a Si dangling bond (backed by three O) with added F near the interface of SiO2 on Si(001), 3.1 Å into the amorphous SiO2 from interface 1
functional: hybrid DFT (HSE06)
remark: one site in one model; the site was built around H, so may be tight; a lower structure may be missing; not checked against measurements
binding energy (positive if bound) relative to interstitial F 4.3 Å into the amorphous SiO2 (Fermi level at the VBM of Si): 4.42 eV
binding energy (positive if bound) relative to interstitial F 4.3 Å into the amorphous SiO2 (Fermi level at mid-gap of Si): 4.11 eV
binding energy (positive if bound) relative to interstitial F 4.3 Å into the amorphous SiO2 (Fermi level at the CBM of Si): 3.55 eV